DFT results

β-Si₃N₄(0001) (θ_F = 6.0 nm⁻², θ_NH = 6.0 nm⁻²), ligand transfer F* + Hhfac → hfac* + HF, which hands hfac to a top Si atom (originally bonded to 3 N and 1 F), A = 1.50 nm² per surface cell; r2SCAN+rVV10 (remark: this method missed its lab check on barriers); energy barrier from the adsorbed state 2.18 eV; energy of the TS referenced to the separated reactants 1.55 eV; reverse barrier from the adsorbed products 1.20 eV; largest cumulative energy rise from any state to a later one on the reaction and desorption pathway 2.18 eV
(2×1) phase of H-covered Ge(001), reaction SiHCl3(g) + H* → SiHCl2* + HCl(g) (exchange with a surface group; the two bonds swap partners) at a surface Ge atom, lateral cell area of 2.56 nm²; rev-vdW-DF2//r2SCAN+rVV10 (remark: not checked against measurements); energy barrier measured from the adsorbed state 1.56 eV; apparent barrier referenced to separated reactants 1.30 eV; reverse barrier from the adsorbed products 1.10 eV; max(E_j − E_i) over all states i and later states j of the reaction path, including the desorbed state 1.56 eV
otherwise H-covered Si(111), reaction Br* + H* → HBr(g) (recombinative desorption) at two neighbouring top atoms (Si-Br and Si-H), 1.15 nm² cell; RPBE//r2SCAN+rVV10 (remark: r2SCAN+rVV10 missed its lab check on barriers; the products lie above the transition state; the saddle covers only part of the step); E_a 2.76 eV; overall barrier E_b (biggest climb from any state to a downstream state, up to and including desorption) 2.88 eV
3C-SiC(001) (2×1), H-covered apart from the site, reaction CH3* + H* → CH4(g) (recombinative desorption) at the two atoms of one dimer (Si-CH3 and Si-H), lateral cell area of 1.52 nm²; rev-vdW-DF2//r2SCAN+rVV10 (remark: r2SCAN+rVV10 missed its lab check on barriers; a higher saddle may lie on the way; other bonds change too); activation energy E_a 3.38 eV; reverse barrier from the adsorbed products 1.02 eV
α-cristobalite SiO₂(101) with 4.9 Q3 silanols (single Si-OH) per nm², reaction O-Co(iPr-amd)* + N2H4 → O-Co(NHNH2)* + HiPr-amd (co-reactant's ligand exchange; following O-H* + Co(iPr-amd)2 → O-Co(iPr-amd)* + HiPr-amd; the grafted Co is bonded to one O and one OH of the surface; iPr-amd = N,N'-diisopropylacetamidinato), lateral cell area of 1.63 nm²; r2SCAN+rVV10 (remark: this method missed its lab check on barriers; the reference surface isn't in its lowest form; the reference surface relaxed to a lower form); energy barrier measured from the adsorbed state 0.40 eV; apparent barrier referenced to separated reactants -0.98 eV; reverse barrier from the adsorbed products 0.25 eV; max(E_j − E_i) over all states i and later states j of the reaction path, including the desorbed state 1.94 eV
clean anatase-TiO₂(101), reaction Zr(NMe2)4 → Zr(NMe2)3* + NMe2* (dissociative adsorption), lateral cell size 1.16 nm²; RPBE//r2SCAN+rVV10 (remark: r2SCAN+rVV10 missed its lab check on barriers; a higher saddle may lie on the way; crowded by its periodic images; the saddle covers only a later part of the step); reaction barrier with respect to the adsorbed initial state 0.20 eV; E(TS) − E(separated reactants) 0.60 eV; overall ΔE‡ (greatest rise from any state to any that follows it) 0.60 eV
Si0.5Ge0.5(100)-(2×1), with one H on each dimer atom, etch step (*GeH)(*Si)2Si(OH) + H2O(g) → (*GeH)(*Si)Si(OH)2 + *SiH (H2O breaking the Si-Si back bond), at the Si that starts bonded to O at 1.66, Si at 2.35, Si at 2.36 and Ge at 2.47 Å, whose 2.36 Å bond breaks, 1.22 nm² cell; HSE06-D3(BJ)//r2SCAN+rVV10 with a ωB97M-V cluster correction (remark: r2SCAN+rVV10 missed its lab check on barriers; one random arrangement of the alloy); activation energy E_a with respect to the adsorbed reactant state 1.61 eV; ΔE‡ measured from the separated reactants 1.15 eV; backward activation energy E_a,b 1.67 eV
otherwise clean (110)-oriented GaSb surface, reaction PH2* + H* → PH* + H2(g) (elimination from an adsorbed fragment; the group's H leaves with the other site's H) at two bonded surface atoms (Ga-PH2 and Sb-H), lateral cell area of 1.58 nm²; r2SCAN+rVV10 (remark: not checked against measurements; a higher saddle may lie on the way); activation energy E_a 1.35 eV; reverse barrier from the adsorbed products 0.95 eV
wurtzite-phase ZnO(0001) ALD starting surface with 5.6 bridging hydroxyls (OH) per nm², reaction O-SnMe3* + H2O → O-SnMe2(OH)* + CH4 (co-reactant's ligand exchange; following O-H* + SnMe4 → O-SnMe3* + CH4; the grafted Sn is bonded to one O of the surface), lateral cell area of 1.08 nm²; RPBE//r2SCAN+rVV10 (remark: r2SCAN+rVV10 missed its lab check on barriers; a higher saddle may lie on the way; the barrier may be largely the molecule's release from another site; the polar slab has an unscreened field; the saddle covers only a later part of the step); energy barrier measured from the adsorbed state 1.36 eV; apparent barrier referenced to separated reactants 0.58 eV
hydroxylated α-phase Al₂O₃(0001) at 15.3 bridging OH per nm², reaction O-H* + Ti(OEt)4 → O-Ti(OEt)3* + EtOH (first ligand exchange), lateral cell size 1.37 nm²; HSE06-D3(BJ)//r2SCAN+rVV10 (remark: r2SCAN+rVV10 missed its lab check on barriers); reaction barrier with respect to the adsorbed initial state 0.48 eV; E(TS) − E(separated reactants) -1.24 eV; reverse barrier from the adsorbed products 0.67 eV; overall barrier E_b (biggest climb from any state to a downstream state, up to and including desorption) 0.79 eV
Ge(001)-(2×1):H surface, apart from the reacting sites, reaction CH3* + H* → CH4(g) (recombinative desorption) at neighbouring atoms of two dimers in one row (Ge-CH3 and Sn-H), lateral cell area of 2.56 nm²; rev-vdW-DF2//r2SCAN+rVV10 (remark: r2SCAN+rVV10 missed its lab check on barriers); activation energy E_a 1.94 eV; reverse barrier from the adsorbed products 1.61 eV
hydroxylated HfO₂ (monoclinic) (001), 7.6 bridging OH/nm^2, reaction O-H* + Ta(NtBu)(NEt2)3 → O-Ta(NtBu)(NEt2)2* + HNEt2 (first ligand exchange), lateral cell area of 1.06 nm²; HSE06-D3(BJ)//r2SCAN+rVV10 (remark: r2SCAN+rVV10 missed its lab check on barriers; a lower path may exist; crowded by its periodic images); energy barrier measured from the adsorbed state 0.52 eV; apparent barrier referenced to separated reactants -1.38 eV; reverse barrier from the adsorbed products 0.66 eV
amorphous phase of Nb₂O₅, reaction Nb-O + NH3 → Nb-NH2 + H-O of one molecule with one Nb-O bond, attack at the Nb of one NbO5 unit, 1.86 Å bond picked for low final-state energy, leaving O shared by 2 Nb with a bridging angle of 110°; rev-vdW-DF2 on r2SCAN+rVV10 geometries (remark: barely checked against measurements; a learned potential made the glass; other bonds change too; probably about 0.2 eV too low, to judge by coupled cluster on molecules; the search is unsure in glasses with a metal; the attacked bond doesn't fully break); energy barrier relative to the most stable pre-reaction complex at the bond 1.05 eV
amorphous phase of Hf₂Si₂O₅N₂, reaction Si-O + NH3 → Si-NH2 + H-O of one molecule with one Si-O bond, at one Si–O bond, 1.59 Å long, picked to give a low transition state, the attacked Si bound to 3 O and 1 N and the leaving O bound to 1 Si and 1 Hf at 132° to the bond; r2SCAN+rVV10 (remark: barely checked against measurements; a learned potential made the glass; other bonds change too; probably about 0.2 eV too low, to judge by coupled cluster on molecules; the search is unsure in glasses with a metal; the highest of 3 saddles; includes the molecule's move from another atom, where it may react more easily); energy barrier relative to the most stable pre-reaction complex at the bond 1.91 eV
F-covered Ta(110) (7.3 F atoms per nm² on the terrace), etch step *TaF3 + *F → TaF4(g) (the Ta is an adatom, and takes F from the terrace), A = 1.23 nm² per surface cell; rev-vdW-DF2//r2SCAN+rVV10 (remark: not checked against measurements; its electronic state is in doubt); activation energy from the initial state 0.31 eV
otherwise clean (10-10)-oriented GaN surface, reaction GaCl2* + H* → GaCl* + HCl(g) (elimination from an adsorbed fragment; the group's Cl leaves with the other site's H) at two bonded surface atoms (Ga-H and N-GaCl2), lateral cell area of 1.32 nm²; ωB97M-V//r2SCAN+rVV10 (remark: not checked against measurements; the products lie above the transition state; the saddle covers only part of the step; the surface rearranged as it relaxed); activation energy E_a 0.71 eV; max(E_j − E_i) over all states i and later states j of the reaction path, including the desorbed state 1.85 eV
amorphous phase of GeSe₂, reaction Ge-Se + HF → Ge-F + H-Se of one molecule with one Ge-Se bond, single typical site: bond length 2.41 Å, Ge under attack with 4 Se neighbors, departing Se with 2 Ge neighbors and a bond angle of 103°; r2SCAN on r2SCAN+rVV10 geometries (remark: barely checked against measurements; a learned potential made the glass; probably about 0.2 eV too low, to judge by coupled cluster on molecules; a higher saddle may lie on the way); energy barrier relative to the most stable pre-reaction complex at the bond 1.27 eV
adsorbate-free GaAs(111)A in its (2×2) phase, reaction PH3(g) → PH2* + H* (dissociative adsorption; PH2 goes to the Ga atom and H to the As atom) at two bonded surface atoms (bare Ga and bare As), lateral cell area of 1.66 nm²; rev-vdW-DF2//r2SCAN+rVV10 (remark: r2SCAN+rVV10 missed its lab check on barriers); energy barrier measured from the adsorbed state 1.21 eV; apparent barrier referenced to separated reactants 0.79 eV; ΔE‡_rev 0.90 eV